First-principles data

MgAu2GeS4 [P-42c] | r2SCAN meta-GGA | ρ_calc: 4.35 g/cm^3 | cohesive energy per atom: 3.58 eV atom⁻¹
rhombohedral Fe1 O3 Tl1 [R3m] | r2SCAN meta-GGA | ρ_calc: 8.19 g/cm^3 | decomposition energy (negative if stable): 38 meV atom⁻¹ | cohesive energy per atom: 4.25 eV atom⁻¹
orthorhombic Cr2 In1 Nb3 [Pmma] | r2SCAN meta-GGA | ρ_calc: 8.18 g/cm^3 | decomposition energy (negative if stable): 94 meV atom⁻¹ | cohesive energy per atom: 4.74 eV atom⁻¹ | density of states at the Fermi energy: 0.59 per eV per atom
NbVS3 [P6322] | r2SCAN+rVV10 | ρ_calc: 4.58 g/cm^3 | decomposition energy (negative if stable): 34 meV atom⁻¹ | cohesive energy per atom: 5.53 eV atom⁻¹
orthorhombic Au1 Cu1 Ge1 Se3 [Iba2] | r2SCAN+rVV10 | ρ_calc: 6.54 g/cm^3 | decomposition energy (negative if stable): 48 meV atom⁻¹ | cohesive energy per atom: 3.55 eV atom⁻¹
InAlSnO5 [P-1] | r2SCAN+rVV10 | ρ_calc: 5.79 g/cm^3 | decomposition energy (negative if stable): 78 meV atom⁻¹ | cohesive energy per atom: 5.32 eV atom⁻¹
tetragonal Ag22 Cd14 S9 Zn8 [P-4m2] | r2SCAN+rVV10 | ρ_calc: 7.87 g/cm^3 | decomposition energy (negative if stable): 38 meV atom⁻¹ | cohesive energy per atom: 2.77 eV atom⁻¹ | density of states at the Fermi energy: 0.18 per eV per atom
CoSnF7 [R-3] | r2SCAN+U+rVV10 | ρ_calc: 4.59 g/cm^3
hexagonal Al2 Hf1 Nd1 [P6_3/mmc] | r2SCAN meta-GGA | ρ_calc: 7.15 g/cm^3 | decomposition energy (negative if stable): 49 meV atom⁻¹ | density of states at the Fermi energy: 0.75 per eV per atom
orthorhombic Ca1 Ge2 Mg1 [Pnma] | r2SCAN meta-GGA | ρ_calc: 3.89 g/cm^3 | decomposition energy (negative if stable): 57 meV atom⁻¹ | cohesive energy per atom: 3.36 eV atom⁻¹ | density of states at the Fermi energy: 0.11 per eV per atom
Mn3Fe3Sc4Cr2O18 [P31m] | r2SCAN+U | ρ_calc: 4.61 g/cm^3
orthorhombic Nb2 Sr1 [Cmcm] | r2SCAN meta-GGA | ρ_calc: 4.88 g/cm^3 | decomposition energy (negative if stable): 53 meV atom⁻¹ | cohesive energy per atom: 4.83 eV atom⁻¹ | density of states at the Fermi energy: 1.01 per eV per atom
SrO [P6222] | r2SCAN meta-GGA | ρ_calc: 4.57 g/cm^3 | decomposition energy (negative if stable): 213 meV atom⁻¹ | cohesive energy per atom: 5.08 eV atom⁻¹ [expt.: SrO (Fm-3m): cohesive energy 239.8 kcal/mol (atomization energy per formula unit); SrO (cubic, Fm-3m): density 5.1 g/cm³ (298 K)]
orthorhombic La1 Nb2 O6 [Pnma] | r2SCAN meta-GGA | ρ_calc: 5.91 g/cm^3 | decomposition energy (negative if stable): 21 meV atom⁻¹ | cohesive energy per atom: 6.95 eV atom⁻¹ | density of states at the Fermi energy: 0.25 per eV per atom
monoclinic Sc2 Te5 V1 [Pc] | r2SCAN+rVV10 | ρ_calc: 5.71 g/cm^3 | decomposition energy (negative if stable): 27 meV atom⁻¹ | cohesive energy per atom: 4.31 eV atom⁻¹
tetragonal copper magnesium tin sulfide (Cu2MgSnS4) [I-4] | r2SCAN+rVV10 | ρ_calc: 4.06 g/cm^3 | decomposition energy (negative if stable): 30 meV atom⁻¹ | cohesive energy per atom: 3.96 eV atom⁻¹
monoclinic S7 Sb1 Sc2 [C2] | r2SCAN+rVV10 | ρ_calc: 3.11 g/cm^3 | cohesive energy per atom: 4.38 eV atom⁻¹
triclinic Bi1 Te2 [P1], without spin polarization | r2SCAN+rVV10 | ρ_calc: 6.88 g/cm^3 | cohesive energy per atom: 2.65 eV atom⁻¹
monoclinic Al1 H1 Te1 [C2] | r2SCAN+rVV10 | ρ_calc: 4.11 g/cm^3 | decomposition energy (negative if stable): 14 meV atom⁻¹ | cohesive energy per atom: 3.17 eV atom⁻¹
Ba2Zn11Mn2As2Te6Se6 [P2221] | r2SCAN+rVV10 | ρ_calc: 5.63 g/cm^3 | decomposition energy (negative if stable): 29 meV atom⁻¹ | cohesive energy per atom: 3.14 eV atom⁻¹
tetragonal Cu1 Ga1 Ti6 [P4/mmm] | r2SCAN meta-GGA | ρ_calc: 5.46 g/cm^3 | decomposition energy (negative if stable): 19 meV atom⁻¹ | cohesive energy per atom: 4.55 eV atom⁻¹ | density of states at the Fermi energy: 0.78 per eV per atom
triclinic Fe11 O30 V8 [P-1] | r2SCAN+U | ρ_calc: 4.94 g/cm^3
tetragonal Si1 Zr6 [I4/mcm] | r2SCAN meta-GGA | ρ_calc: 6.22 g/cm^3 | decomposition energy (negative if stable): 77 meV atom⁻¹ | cohesive energy per atom: 5.82 eV atom⁻¹ | density of states at the Fermi energy: 0.90 per eV per atom
Gd3In5O12 [Ia-3d] | r2SCAN meta-GGA | ρ_calc: 7.33 g/cm^3 | decomposition energy (negative if stable): 82 meV atom⁻¹ | cohesive energy per atom: 5.38 eV atom⁻¹